DFT results

Compound; System; Functional; Result
the first transition state in the aqueous cleavage of the Ge-Ge bond of GeH(SiH3)2-GeH3 (a cluster model of SiGe) by HF2⁻; "3 further explicit waters, etchant at 1 mol/L, direct path with no adduct; at this point: Ge-F forms and Ge-Ge breaks"; B3LYP-D4/C-PCM; "distance between the central Ge and the leaving Ge 3.794 Å; abs(ν_imag) 49 cm^-1; Ge-F distance (forming bond) 1.863 Å; ∠(incoming group···central atom–leaving group) 144 °"
intermediate in the aqueous oxidation of the Ge-Ge bond of GeH2F-GeH3 (a cluster model of germanium) by peracetic acid; "3 further explicit waters, etchant at 1 mol/L, multistep oxidation; at this point: adduct"; B3LYP-D4/C-PCM; "distance between the central Ge and the leaving Ge 2.434 Å; length of the new Ge-O bond 2.031 Å; angle subtended at the central atom by the added group and the leaving group 89 °"
the second intermediate in the aqueous cleavage of the Ge-Ge bond of Ge(OH)3-GeH3 (a cluster model of germanium) by OH⁻; "3 further explicit waters, etchant at 1 mol/L, associative path; at this point: with the bond broken and a new group on the center"; B3LYP-D4/C-PCM; distance between the central Ge and the leaving Ge 4.241 Å
intermediate in the aqueous oxidation of the Ge-Ge bond of Ge(GeH3)(OH)2-GeH3 (a cluster model of germanium) by peracetic acid with HF; "3 further explicit waters, etchant at 1 mol/L, its parts already together, multistep oxidation; at this point: adduct"; B3LYP-D4/C-PCM; distance between the central Ge and the leaving Ge 2.449 Å
the third transition state in the aqueous cleavage of the Ge-Ge bond of GeH2F-GeH3 (a cluster model of germanium) by water; "3 further explicit waters, in pure water, associative path; at this point: H transfer"; B3LYP-D4/C-PCM; "distance between the central Ge and the leaving Ge 4.659 Å; abs(ν_imag) 769 cm^-1"
second intermediate in the aqueous cleavage of the Ge-Ge bond of Ge(GeH3)(OH)2-GeH3 (a cluster model of germanium) by HF with acetic acid; "3 further explicit waters, etchant at 1 mol/L, its parts already together, associative path; at this point: with the bond broken and a new group on the center"; B3LYP-D4/C-PCM; "distance between the central Ge and the leaving Ge 4.078 Å; length of the new Ge-F bond 1.782 Å; angle subtended at the central atom by the added group and the leaving group 150 °"
third intermediate in the aqueous cleavage of the Ge-Ge bond of Ge(GeH3)F2-GeH3 (a cluster model of germanium) by F⁻; "3 further explicit waters, etchant at 1 mol/L, associative path; at this point: with the bond broken and a new group on the center"; B3LYP-D4/C-PCM; "distance between the central Ge and the leaving Ge 4.465 Å; length of the new Ge-O bond 2.087 Å; angle subtended at the central atom by the added group and the leaving group 44 °"
the third intermediate in the aqueous oxidation of the Ge-Ge bond of GeF3-GeH3 (a cluster model of germanium) by peracetic acid; "3 further explicit waters, etchant at 1 mol/L, multistep oxidation; at this point: with the bond broken and nothing in its place"; B3LYP-D4/C-PCM; distance between the central Ge and the leaving Ge 5.082 Å
intermediate in the aqueous oxidation of the Ge-Ge bond of GeH2(OH)-GeH3 (a cluster model of germanium) by peracetic acid; "3 further explicit waters, etchant at 1 mol/L, multistep oxidation; at this point: adduct"; B3LYP-D4/C-PCM; distance between the central Ge and the leaving Ge 2.437 Å
the transition state in the aqueous cleavage of the Ge-Ge bond of GeH3-GeH3 (a cluster model of germanium) by HF; "3 further explicit waters, etchant at 1 mol/L, direct path with no adduct; at this point: Ge-F forms, Ge-Ge breaks and 4 H transfers"; B3LYP-D4/C-PCM; "distance between the central Ge and the leaving Ge 3.451 Å; abs(ν_imag) 517 cm^-1; Ge-F distance (forming bond) 1.843 Å; ∠(incoming group···central atom–leaving group) 176 °"
intermediate in the aqueous oxidation of the Ge-Ge bond of GeH(SiH3)2-GeH3 (a cluster model of SiGe) by HO2⁻; "3 further explicit waters, etchant at 1 mol/L, multistep oxidation; at this point: with the bond broken and nothing in its place"; B3LYP-D4/C-PCM; distance between the central Ge and the leaving Ge 4.333 Å
third transition state in the aqueous cleavage of the Ge-Ge bond of GeH(OH)2-GeH3 (a cluster model of germanium) by HF2⁻; "3 further explicit waters, etchant at 1 mol/L, associative path; at this point: 2 H transfers"; B3LYP-D4/C-PCM; "distance between the central Ge and the leaving Ge 4.229 Å; abs(ν_imag) 1029 cm^-1"
the second intermediate in the aqueous cleavage of the Ge-Ge bond of Ge(OH)2-Ge on an edge of a ten-atom cage cut from germanium and capped with H, as on a (100) face (a cluster model of germanium) by HF; "3 further explicit waters, etchant at 1 mol/L, associative path; at this point: with the bond broken and a new group on the center"; B3LYP-D4/C-PCM; "distance between the central Ge and the leaving Ge 4.237 Å; length of the new Ge-F bond 1.802 Å; angle subtended at the central atom by the added group and the leaving group 92 °"
first transition state in the aqueous oxidation of the Ge-Ge bond of GeF3-GeH3 (a cluster model of germanium) by peracetic acid; "3 further explicit waters, etchant at 1 mol/L, multistep oxidation; at this point: Ge-O forms, Ge-Ge breaks and H transfer"; B3LYP-D4/C-PCM; "distance between the central Ge and the leaving Ge 2.471 Å; abs(ν_imag) 33 cm^-1"